Formula; System; Method; Length of the new P-Si bond in the product [Å]
otherwise H-covered Si(001) with a (2×1) reconstruction; "reaction PH2* + H* → PH* + H2(g) (elimination from an adsorbed fragment; the group's H leaves with the other site's H, and its P atom bonds to that site) at the two atoms of one dimer (Si-PH2 and Si-H), 2.36 nm² cell"; r2SCAN+rVV10; 2.29